First-principles data

r²SCAN run on La4Ti3O12 (R-3), neutral O vacancy, O-rich finished: formation energy = 6.06 eV
RPBE run on ordered NiGa₀.₅Al₀.₅ (Fm3̄m, No. 225), (110) face, slab: large finished: adsorption energy of H by RPBE = -0.21 eV, adsorption energy of CH3 by RPBE = 1.04 eV, adsorption energy of H less that of CH3 by RPBE = -1.25 eV
r2SCAN+rVV10 run on Mn₃PtO₄(OH)₈ (P1̄, No. 2) finished: calculated band gap = 1.14 eV
r²SCAN run on TaIr₃Au₂ intermetallic (P3̄m1, No. 164) finished: shear modulus = 88.5 GPa, Young's modulus = 237 GPa